Within r²SCAN+rVV10, F6Ge2Sr(110) surface (C2/m) (top layer F, then Sr, from the bulk band edges) is found to have a CBM depth below vacuum of 1.55 eV.
elpasolite F6NaRb2Y(111) surface (top layer half a layer of Na, then RbF3, from the bulk band edges) was studied in r2SCAN, where its CBM depth below vacuum equals -0.61 eV.
defect chalcopyrite Ga2Se4Zn(110) surface (top layer half a layer of GaSe2, then Se, from the bulk band edges) was studied in r2SCAN, where its CBM depth below vacuum equals 4.45 eV.
Within HSE06, F6InLa(100) surface (Fm-3m) (top layer F, then LaInF4, from the bulk band edges) is found to have a CBM depth below vacuum of 3.75 eV.
beta-O2Sb(11-1) surface (C2/c) (top layer O (out of SbO), then Sb (out of SbO) and O, from the bulk band edges) was studied in HSE06, where its CBM depth below vacuum equals 3.40 eV.
Within r2SCAN, the (110) surface of La2CuO4 (Cmce) (ending in half a plane of Cu over La, from the bulk band edges) is found to have a CBM depth below vacuum of 2.47 eV.
Within HSE06, Ba2CuO6W(101) surface (I4/mmm) (top layer half a layer of Cu, then BaO2, from the bulk band edges) is found to have a CBM depth below vacuum of 1.91 eV.
Within r2SCAN, layered hexagonal MgMoN2(10-11) surface (top layer Mg, then Mo, from the bulk band edges) is found to have a CBM depth below vacuum of 2.39 eV.
The (100) surface of Sn3O4 (P21/c) (ending in Sn over O, O, Sn and O, from the bulk band edges) was studied in r²SCAN+rVV10, where its CBM depth below vacuum equals 3.20 eV.
Ba3Ga2N4(111) surface (Pnna) (top layer Ga, then Ba, from the bulk band edges) was studied in HSE06, where its CBM depth below vacuum equals -0.29 eV.
Within r2SCAN, AsP3Sn2Zn2(20-1) surface (C2) (top layer half a layer of As, then Sn, from the bulk band edges) is found to have a CBM depth below vacuum of 3.85 eV.
Within HSE06, Al2As2Cs2O7(010) surface (Imm2) (top layer Cs2O, then AlO, from the bulk band edges) is found to have a CBM depth below vacuum of -0.38 eV.
Within r2SCAN, enargite-type Cu3PSe4(100) surface (top layer half a layer of Cu2Se2, then CuPSe2, from the bulk band edges) is found to have a CBM depth below vacuum of 5.08 eV.
Within r2SCAN, perovskite GaO3Y(110) surface (Pnma) (top layer O, then half a layer of O and Y, from the bulk band edges) is found to have a CBM depth below vacuum of 2.52 eV.
Within HSE06, CaMgO7P2(100) surface (P-1) (top layer O, then O, from the bulk band edges) is found to have a CBM depth below vacuum of 2.11 eV.
Within HSE06, the (011) surface of Ba3Sb4O (P21/c) (ending in Sb over Sb and Sb, from the bulk band edges) is found to have a CBM depth below vacuum of 2.99 eV.
The (11-1) surface of InGa3N4 (Cm) (ending in InGaN2 over Ga2N2, from the bulk band edges) was studied in HSE06, where its CBM depth below vacuum equals 3.29 eV.
Within HSE06, FSbSrZn(101) surface (P4/nmm) (top layer Sr, then ZnF, from the bulk band edges) is found to have a CBM depth below vacuum of 2.31 eV.
InKTe2(211) surface (I4/mcm) (top layer KIn, then Te, from the bulk band edges) was studied in HSE06, where its CBM depth below vacuum equals 3.31 eV.
The (001) surface of SrHfO3 (Pnma) (ending in 2 O over O, from the bulk band edges) was studied in HSE06, where its CBM depth below vacuum equals 1.25 eV.
Within r²SCAN+rVV10, CaMg2Sb2(10-11) surface (P-3m1) (top layer Mg, then Sb, from the bulk band edges) is found to have a CBM depth below vacuum of 2.71 eV.
MnO8Ta2Zn2(110) surface (C2/c) (top layer Zn (out of ZnO), then O, O (out of ZnO) and Mn, from the bulk band edges) was studied in HSE06, where its CBM depth below vacuum equals 2.03 eV.
O6Pb2TiZr(010) surface (Cm) (top layer half a layer of O, then Pb2ZrTiO2, from the bulk band edges) was studied in HSE06, where its CBM depth below vacuum equals 2.93 eV.
spinel In2MgO4(311) surface (top layer half a layer of In, then 3 O, from the bulk band edges) was studied in r2SCAN, where its CBM depth below vacuum equals 4.05 eV.